{"compound": "HfReSe4", "space_group": "P2/m", "method": "rSCAN", "density of states within about 0.2 eV of the Fermi level [states/eV per atom]": 0.477}
{"compound": "La3Mn3Al2C2", "space_group": "P-4m2", "method": "DFT-LDA", "density of states within about 0.2 eV of the Fermi level [states/eV per atom]": 0.846, "spin polarisation near the Fermi level [%]": 10.73, "largest spin moment on one atom [μB]": 3.016}
{"compound": "Cu2SSe", "space_group": "P4mm", "method": "rev-vdW-DF2", "density of states within about 0.2 eV of the Fermi level [states/eV per atom]": 0.742, "mean Fermi velocity [10⁵ m/s]": 4.003, "shear modulus (Hill average) [GPa]": 13.16, "Young's modulus (Hill average) [GPa]": 35.33, "elastic constant C11 [GPa]": 78.97, "elastic constant C12 [GPa]": 27.01}
{"compound": "TiNbCN", "space_group": "R3m", "method": "DFT-LDA", "density of states within about 0.2 eV of the Fermi level [states/eV per atom]": 0.333}
{"compound": "Hf2SiGe", "space_group": "C2/m", "method": "r2SCAN meta-GGA", "density of states within about 0.2 eV of the Fermi level [states/eV per atom]": 0.371, "mean Fermi velocity [10⁵ m/s]": 5.579}
{"compound": "TiNbN2", "space_group": "P4/mmm", "system": "+1.5% shear strain between [110] and [001]", "method": "rSCAN", "density of states within about 0.2 eV of the Fermi level [states/eV per atom]": 0.454, "mean Fermi velocity [10⁵ m/s]": 7.795}
{"compound": "BaTi2SnS6", "space_group": "P4/mmm", "system": "external pressure of 2 GPa", "method": "DFT (PBEsol)", "remark": "doubtful", "density of states within about 0.2 eV of the Fermi level [states/eV per atom]": 0.259}
{"compound": "ZrHfGe2Si2", "space_group": "C2", "system": "same cell size and shape as ZrTiGe2Si2", "method": "optB88-vdW", "density of states within about 0.2 eV of the Fermi level [states/eV per atom]": 0.315}
{"compound": "alpha-Sn", "system": "(001)-plane biaxial strain: +0.5%", "method": "LAK", "density of states within about 0.2 eV of the Fermi level [states/eV per atom]": 0.038, "energy relative to the unstrained cell [meV/atom]": 0.388, "mean in-plane stress, positive in tension [GPa]": 0.306}
{"compound": "ScNbMo2Fe2", "space_group": "Imm2", "system": "+1% strain applied along the [010] axis", "method": "PW91", "density of states within about 0.2 eV of the Fermi level [states/eV per atom]": 1.054, "energy relative to the unstrained cell [meV/atom]": 1.025, "uniaxial stress, positive in tension [GPa]": 2.247}
{"compound": "Fe4Co2PtNi", "space_group": "C2/m", "method": "DFT (PBE)", "density of states within about 0.2 eV of the Fermi level [states/eV per atom]": 0.884, "spin polarisation near the Fermi level [%]": -62.03, "largest spin moment on one atom [μB]": 2.658}
{"compound": "InGa2Sb2As", "space_group": "P3m1", "system": "(11-20)-plane biaxial strain: +0.5%", "method": "DFT (PBEsol)", "density of states within about 0.2 eV of the Fermi level [states/eV per atom]": 0.086, "energy relative to the unstrained cell [meV/atom]": 0.393, "mean in-plane stress, positive in tension [GPa]": 0.480}
{"compound": "BaCd2Sb2", "space_group": "Cmc21", "method": "DFT (PBEsol)", "remark": "doubtful", "density of states within about 0.2 eV of the Fermi level [states/eV per atom]": 0.206}
{"compound": "ZrTi3Si4", "space_group": "Pm", "method": "revTPSS", "density of states within about 0.2 eV of the Fermi level [states/eV per atom]": 0.308}
{"compound": "PtSe", "space_group": "F-43m", "method": "GFN1-xTB (tight binding)", "density of states within about 0.2 eV of the Fermi level [states/eV per atom]": 0.926, "mean Fermi velocity [10⁵ m/s]": 5.620, "energy relative to the P42/m structure [meV/atom]": 515.1}
{"compound": "TaW2", "space_group": "Fmmm", "system": "+1.2% strain applied along the [001] axis", "method": "DFT (PBEsol)", "density of states within about 0.2 eV of the Fermi level [states/eV per atom]": 0.439, "mean Fermi velocity [10⁵ m/s]": 7.890, "energy relative to the unstrained cell [meV/atom]": 2.132, "uniaxial stress, positive in tension [GPa]": 3.441}
{"compound": "TiSi", "space_group": "Cmmm", "system": "external pressure of 7.5 GPa", "method": "r2SCAN meta-GGA", "density of states within about 0.2 eV of the Fermi level [states/eV per atom]": 0.480}
{"compound": "Pt2Si3", "space_group": "P63/mmc", "system": "biaxially strained by -2.25% in the (0001) plane, cell otherwise fixed", "method": "DFT (PBE)", "density of states within about 0.2 eV of the Fermi level [states/eV per atom]": 0.288, "energy relative to the unstrained cell [meV/atom]": 19.86, "mean in-plane stress, positive in tension [GPa]": -9.222}
{"compound": "Ga2SeTe2", "system": "atomically thin sheet", "method": "DFT (PBEsol)", "density of states within about 0.2 eV of the Fermi level [states/eV per atom]": 0.374}
{"compound": "Nd2Li3Ag", "space_group": "R-3m", "method": "WC", "density of states within about 0.2 eV of the Fermi level [states/eV per atom]": 4.719, "spin polarisation near the Fermi level [%]": 85.24, "largest spin moment on one atom [μB]": 3.685}
{"compound": "Co2Ni2PbGe", "space_group": "P3m1", "system": "external pressure of 5 GPa", "method": "DFT-LDA", "density of states within about 0.2 eV of the Fermi level [states/eV per atom]": 0.863}
{"compound": "Sc3TiN4", "space_group": "Pm-3m", "system": "(110)-plane biaxial strain: +1.5%", "method": "DFT (PBE)", "density of states within about 0.2 eV of the Fermi level [states/eV per atom]": 0.175, "energy relative to the unstrained cell [meV/atom]": 7.122, "mean in-plane stress, positive in tension [GPa]": 7.024}
{"compound": "Ba4BiSb", "space_group": "I4mm", "system": "biaxially strained by -2.4% in the (001) plane, cell otherwise fixed", "method": "DFT-LDA", "density of states within about 0.2 eV of the Fermi level [states/eV per atom]": 0.602, "energy relative to the unstrained cell [meV/atom]": 9.461, "mean in-plane stress, positive in tension [GPa]": -1.724}
{"compound": "face-centered cubic Ti", "method": "DFT (PBEsol)", "density of states within about 0.2 eV of the Fermi level [states/eV per atom]": 1.647, "mean Fermi velocity [10⁵ m/s]": 3.575, "shear modulus (Hill average) [GPa]": 37.25, "Young's modulus (Hill average) [GPa]": 100.8, "energy relative to the P6/mmm structure [meV/atom]": 69.73, "Poisson's ratio (Hill average)": 0.353, "measured": "Ti (P63/mmc): shear modulus 44.8 GPa (99.0% Ti), Young's modulus 110 GPa (annealed), Poisson's ratio 0.32 (298 K)"}
{"compound": "HfNbN2", "space_group": "P4/mmm", "method": "DFT (PBE)", "density of states within about 0.2 eV of the Fermi level [states/eV per atom]": 0.438, "mean Fermi velocity [10⁵ m/s]": 8.218}
{"compound": "CoNi3B2", "space_group": "Fmm2", "system": "-2% uniaxial strain along [001]", "method": "WC", "density of states within about 0.2 eV of the Fermi level [states/eV per atom]": 0.682, "spin polarisation near the Fermi level [%]": -14.71, "largest spin moment on one atom [μB]": 0.610}
{"compound": "LiBe2SiGe", "space_group": "P4/nmm", "system": "(001)-plane biaxial strain: -1%", "method": "r2SCAN meta-GGA", "remark": "doubtful", "density of states within about 0.2 eV of the Fermi level [states/eV per atom]": 0.198}
{"compound": "BiSb", "space_group": "F-43m", "method": "DFT-LDA", "density of states within about 0.2 eV of the Fermi level [states/eV per atom]": 0.510, "mean Fermi velocity [10⁵ m/s]": 5.784, "energy relative to the R3m structure [meV/atom]": 343.3}
{"compound": "Pd3Pt3Si2", "space_group": "Pmmm", "method": "BLYP", "density of states within about 0.2 eV of the Fermi level [states/eV per atom]": 0.305}
{"compound": "YFeS3", "space_group": "Pm-3m", "method": "r2SCAN meta-GGA", "density of states within about 0.2 eV of the Fermi level [states/eV per atom]": 0.596, "spin polarisation near the Fermi level [%]": -66.26, "largest spin moment on one atom [μB]": 2.735}
{"compound": "LaPt2B2C", "space_group": "I4/mmm", "method": "r2SCAN meta-GGA", "density of states within about 0.2 eV of the Fermi level [states/eV per atom]": 0.350}
{"compound": "Cs2CuAsBr6", "space_group": "P4/mmm", "method": "PBEsol+SOC", "remark": "doubtful", "density of states within about 0.2 eV of the Fermi level [states/eV per atom]": 0.171}